crystal	space group	functional	average volume per atom [Å3/atom]
KTlO₂ (potassium thallium oxide)	P3̄m1, #164	PBEsol	15.9